{"compound": "PtGa", "space_group": "P2_13, No. 198", "system": "at the r2SCAN equilibrium geometry", "method": "LAK + Boltzmann transport with a constant mean free path", "remark": "the same calculation in r2SCAN missed its lab check", "apparent carrier density from the size of the mean Hall coefficient at 295 K [×10²² cm⁻³]": 0.454, "Hall mobility at 295 K per nm of mean free path [cm²/(V s)]": 5.01}
{"compound": "face-centred cubic Rh(111) / F / face-centred cubic Rh(111) stack with F at 3.6 × 10¹⁴ cm⁻²", "system": "bottom layer named first, in-plane close-packed rows parallel, upper lead aligned with lower lead", "method": "DFT-r2SCAN", "remark": "an idealized interface", "net Bader charge per area of the F [e/nm²]": -2.3}
{"compound": "anatase TiO2 supercell of 8 formula units with 1 Al and 1 Ta substituting for Ti", "system": "lowest-energy config. found, stress = 0, SG P-42m", "method": "r2SCAN+rVV10", "remark": "not checked against measurements", "share of O in the valence band edge": 0.97, "share of Ti in the conduction band edge": 0.98}
{"compound": "the gas-phase reaction ReCl(CO)5 → Re(CO)5 + Cl", "method": "ωB97M-V//PBE0-D3(BJ)", "bond dissociation enthalpy at 298 K [kJ/mol]": 363.3, "Gibbs energy of reaction at 298 K and 1 bar [kJ/mol]": 323, "Gibbs energy of reaction at 500 K and 1 bar [kJ/mol]": 294, "Gibbs energy of reaction at 700 K and 1 bar [kJ/mol]": 266}